DFT results

SCAN predicts that monoclinic ordered Hf0.5Zr0.5O2 in C2/m, #12 (remark: doubtful: it includes the strain energy of another functional's geometry) has a formation energy per atom of -3.8 eV atom⁻¹.
PBEsol predicts that Ba2ScTaO6 in P4/mmm has a formation energy per atom of -3.3 eV atom⁻¹.
PBEsol predicts that rhombohedral Mn2OSe in R-3m, #166 has a formation energy per atom of -0.6 eV atom⁻¹.
PBE+U predicts that monoclinic VCrO2F2 in C2/c, #15 has a formation energy per atom of -2.6 eV atom⁻¹.
revPBE predicts that trigonal ZnGeN2 (zinc germanium nitride) in P3m1, #156 has a formation energy per atom of 0.0 eV atom⁻¹.
r²SCAN+rVV10 gives orthorhombic ordered Ca0.5Sr0.5ZrO3 in Pmm2, #25 (remark: doubtful: it includes the strain energy of another functional's geometry) a formation energy per atom of -3.6 eV atom⁻¹.
MACE-MPA-0 (machine-learned potential) predicts that ZrTi5C2N2 in C2 has a formation energy per atom of -1.1 eV atom⁻¹.
PET-OMat-S (machine-learned potential) gives tetragonal CsKSnN2 in P-4m2, #115 a formation energy per atom of 0.7 eV atom⁻¹.
PBE predicts that orthorhombic ZrMo3Fe3Ge6 in Cmm2, #35 (remark: not the ground state) has a formation energy per atom of -0.2 eV atom⁻¹.
MACE-MPA-0 (machine-learned potential) predicts that cubic RhZr in Pm-3m, #221 has a formation energy per atom of -0.8 eV atom⁻¹.
RPBE predicts that tetragonal Pb2RuSnO6 in I4/m, #87 (remark: doubtful: it includes the strain energy of another functional's geometry) has a formation energy per atom of -0.9 eV atom⁻¹.
PBE+D3(BJ) predicts that orthorhombic Ga2AlAs3 in C222, #21 has a formation energy per atom of -0.4 eV atom⁻¹.
revTPSS gives hexagonal ordered Si0.5Sn0.5 in P63mc, #186 a formation energy per atom of 0.2 eV atom⁻¹.
PBE+D3(BJ) predicts that trigonal ordered AlTe0.375Se0.375S0.25 in P3m1, #156 has a formation energy per atom of -0.5 eV atom⁻¹.
PBEsol predicts that rhombohedral NaBrF2 in R-3m, #166 has a formation energy per atom of -1.6 eV atom⁻¹.
MACE-MPA-0 (machine-learned potential) gives Sn5Pb7Si4 in P3m1 a formation energy per atom of 0.3 eV atom⁻¹.